With DFT (PBE), we obtain for the neutral point defect $\mathrm{Al_{Ga}}$ in GaAlO$_3$ (space group R-3, No. 148) (40 atoms per supercell, pure elements as reference) (remark: doubtful: it includes the strain energy of another functional's geometry) an energy of formation of -3.0 eV.
With DFT-LDA, we obtain for the neutral point defect $\mathrm{Te_{S}}$ (site 3 of 3) in CdZn$_5$S$_3$Te$_3$ (space group P3m1, No. 156) (36 atoms per supercell, pure elements as reference) an energy of formation of 0.8 eV.
With revTPSS, we obtain for the neutral point defect $\mathrm{v_{Cu}}$ (5-fold site) in SrCu$_2$Sb$_2$ (space group P4/nmm, No. 129) (30 atoms per supercell, pure elements as reference) (remark: doubtful: it includes the strain energy of another functional's geometry) an energy of formation of 0.1 eV.
With DFT-LDA, we obtain for the neutral point defect $\mathrm{Sn_{As}}$ in NaCl-type tin arsenide (As-rich limit, 32-atom supercell) (remark: doubtful: it includes the strain energy of another functional's geometry) an energy of formation of 0.6 eV.
Calculations on the neutral point defect $\mathrm{Si_{Te}}$ in CrSiTe$_3$ (chromium silicon telluride) (space group R-3, No. 148) (30 atoms per supercell, pure elements as reference) with DFT-LDA (remark: doubtful: it includes the strain energy of another functional's geometry) yield an energy of formation of 1.9 eV.
Calculations on a neutral Se vacancy (next to 1 Mo and 2 W) in W3MoS4Se4 (space group Pmm2) (24-atom cell, from the pure elements) with PET-OMat-S+D3(BJ) (machine-learned potential) yield an energy of formation of 3.1 eV.
Calculations on the neutral point defect $\mathrm{H_{i}}$ in TeSe (space group C2, No. 5) (Se-rich limit, 36-atom supercell) with PBE+rVV10L (remark: doubtful: it includes the strain energy of another functional's geometry) yield an energy of formation of 0.7 eV.
With PW91, we obtain for the neutral point defect $\mathrm{v_{O}}$ (site 4 of 7) in K$_3$B$_2$Ta$_2$NbO$_{12}$ (space group Amm2, No. 38) (40 atoms per supercell, pure elements as reference) (remark: doubtful: it includes the strain energy of another functional's geometry) an energy of formation of 5.7 eV.
Calculations on a neutral O interstitial in Ti2CN (space group R-3m) (28-atom cell, from the pure elements) with DFT (PBEsol) (remark: doubtful: it includes the strain energy of another functional's geometry) yield an energy of formation of 2.6 eV.
Calculations on a neutral Ta vacancy (site 2 of 2) in TaWN2 (space group Pmm2) (24-atom cell, from the pure elements) with DFT (PBE) yield an energy of formation of 0.6 eV.
With MACE-MPA-0 (machine-learned potential), we obtain for the neutral point defect $\mathrm{Cu_{Al}}$ in 2H delafossite copper aluminum oxide (32 atoms per supercell, pure elements as reference) an energy of formation of 6.4 eV.
Calculations on the neutral point defect $\mathrm{v_{O}}$ (next to 1 Hf and 1 Ti) in Pb$_2$HfTiO$_6$ (space group Pmm2, No. 25) (40 atoms per supercell, pure elements as reference) with DFT (PBEsol) yield an energy of formation of 5.0 eV.
Calculations on a neutral Pd vacancy in BaPdF4 (space group I4/mcm) (24-atom cell, from the pure elements) with DFT (PBEsol) (remark: doubtful: it includes the strain energy of another functional's geometry) yield an energy of formation of 1.4 eV.
With DFT (PBE), we obtain for the neutral point defect $\mathrm{v_{Hf}}$ (site 3 of 5) in GeHf$_5$N$_8$ (space group Pm, No. 6) (28 atoms per supercell, pure elements as reference) (remark: doubtful: it includes the strain energy of another functional's geometry) an energy of formation of 9.8 eV.
With LAK, we obtain for the neutral point defect $\mathrm{v_{S}}$ (site 1 of 4) in TaWS$_4$ (space group P-3m1, No. 164) (36 atoms per supercell, pure elements as reference) (remark: doubtful: it includes the strain energy of another functional's geometry) an energy of formation of 2.6 eV.
Calculations on the neutral point defect $\mathrm{v_{I}}$ in Mg$_2$AlN$_2$I (space group I-4m2, No. 119) (30 atoms per supercell, pure elements as reference) with PET-OMat-S (machine-learned potential) yield an energy of formation of 1.5 eV.
With DFT (PBE), we obtain for the neutral point defect $\mathrm{Li_{i}}$ in orthorhombic strontium hydride (H-rich limit, 24-atom supercell) an energy of formation of 1.7 eV.
With DFT (PBEsol), we obtain for the neutral point defect $\mathrm{N_{i}}$ in Co$_4$GeSi$_3$ (space group R3, No. 146) (32 atoms per supercell, pure elements as reference) (remark: doubtful) an energy of formation of 2.6 eV.
Calculations on the neutral point defect $\mathrm{Al_{In}}$ in Sc$_2$InAlN$_4$ (space group Pmm2, No. 25) (32 atoms per supercell, pure elements as reference) with r2SCAN meta-GGA yield an energy of formation of -3.0 eV.
With rev-vdW-DF2, we obtain for the neutral point defect $\mathrm{v_{Te}}$ (site 1 of 4) in hexagonal GST-147 (36 atoms per supercell, pure elements as reference) an energy of formation of 1.5 eV.
Calculations on the neutral point defect $\mathrm{P_{i}}$ in GaP (gallium phosphide) (space group I-4m2, No. 119) (in-plane strain: +1.2% biaxial, plane: (001), cell size: 32 atoms, μ_P at the P-rich limit) with SevenNet-l3i5 (machine-learned potential) yield an energy of formation of 2.5 eV.
With DFT-LDA, we obtain for a neutral Sc-on-Ga antisite (site 3 of 3) in ScGa3O6 (space group R3) (40-atom cell, from the pure elements) (remark: doubtful: it includes the strain energy of another functional's geometry) an energy of formation of -4.4 eV.
Calculations on the neutral point defect $\mathrm{v_{Al}}$ (site 4 of 7) in Al$_7$P$_6$As (space group Cm, No. 8) (42 atoms per supercell, pure elements as reference) with WC (remark: doubtful: it includes the strain energy of another functional's geometry) yield an energy of formation of 4.8 eV.
With DFT-LDA, we obtain for the neutral point defect $\mathrm{v_{In}}$ (next to 3 P and 1 Sb) in In$_3$Al$_3$P$_2$Sb$_4$ (space group P3m1, No. 156) (36 atoms per supercell, pure elements as reference) (remark: doubtful: it includes the strain energy of another functional's geometry) an energy of formation of 3.8 eV.
With DFT-LDA, we obtain for the neutral point defect $\mathrm{v_{Mo}}$ in WMoS$_2$Se$_2$ (space group P-6m2, No. 187) (24 atoms per supercell, pure elements as reference) an energy of formation of 7.0 eV.
Calculations on the neutral point defect $\mathrm{v_{Li}}$ (next to 5 Li, 3 N and 1 O) in Li$_{16}$Nb$_2$N$_8$O (space group R-3, No. 148) (27 atoms per supercell, pure elements as reference) with DFT (PBE) yield an energy of formation of 2.4 eV.
With optB88-vdW, we obtain for a neutral Pt-on-S antisite in Pt3SSe5 (space group P3m1) (36-atom cell, from the pure elements) (remark: doubtful: it includes the strain energy of another functional's geometry) an energy of formation of 1.0 eV.
With r2SCAN meta-GGA, we obtain for a neutral Ge vacancy (site 3 of 5) in Sn2Ge5Si5 (space group Pm) (24-atom cell, from the pure elements) (remark: doubtful: it includes the strain energy of another functional's geometry) an energy of formation of 2.8 eV.
With MACE-MPA-0 (machine-learned potential), we obtain for the neutral point defect $\mathrm{v_{O}}$ (site 3 of 3) in Sn$_3$GeO$_8$ (space group Cmmm, No. 65) (24 atoms per supercell, pure elements as reference) an energy of formation of 3.9 eV.
With DFT (PBEsol), we obtain for the neutral point defect $\mathrm{v_{Si}}$ (site 8 of 10) in SnGeSi$_{10}$ (space group Cm, No. 8) (36 atoms per supercell, pure elements as reference) (remark: doubtful) an energy of formation of 3.3 eV.
With DFT (PBEsol), we obtain for the neutral point defect $\mathrm{H_{i}}$ in Ba$_2$TiNbO$_6$ (space group P4/mmm, No. 123) (30 atoms per supercell, pure elements as reference) an energy of formation of 1.4 eV.
Calculations on the neutral point defect $\mathrm{v_{In}}$ in NiIn$_2$ (space group Fm-3m, No. 225) (Ni-rich limit, 24-atom supercell) with SevenNet-0 (machine-learned potential) yield an energy of formation of 1.1 eV.